Calculated properties

gaseous Ti(C5Me5)(OMe)2, name: dimethoxo(pentamethylcyclopentadienyl)titanium by binary-encounter-Bethe (BEB) theory on G0W0 levels//ωB97X-D3(BJ) (remark: not checked against measurements) → electron-impact ionization rate coefficient (Maxwellian electrons, kT = 2 eV) 1.7e-15 m³/s, electron-impact ionization rate coefficient (Maxwellian electrons, kT = 3 eV) 1.1e-14 m³/s, electron-impact ionization rate coefficient (Maxwellian electrons, kT = 5 eV) 6.1e-14 m³/s, electron-impact ionization rate coefficient (Maxwellian electrons, kT = 10 eV) 2.9e-13 m³/s
gaseous CuCl, name: copper monochloride by binary-encounter-Bethe (BEB) theory on G0W0 levels//ωB97X-D3(BJ) (remark: not checked against measurements) → electron-impact ionization rate coefficient (Maxwellian electrons, kT = 2 eV) 2e-16 m³/s, electron-impact ionization rate coefficient (Maxwellian electrons, kT = 3 eV) 1.5e-15 m³/s, electron-impact ionization rate coefficient (Maxwellian electrons, kT = 5 eV) 9.2e-15 m³/s, electron-impact ionization rate coefficient (Maxwellian electrons, kT = 10 eV) 4.5e-14 m³/s